Compound; Space group; Functional; Remark; Net moment [μB/atom]
FeMnNiPt; Pmmm, No. 47; revPBE; not the ground state; 1.6
HfNiO₃; R3c, No. 161; r2SCAN meta-GGA; -; 0.0
B₆CrMg₂; P6/mmm, No. 191; DFT (PBE); -; 0.2
Co₃Cu; P6̄m2, No. 187; DFT (PBEsol); -; 1.2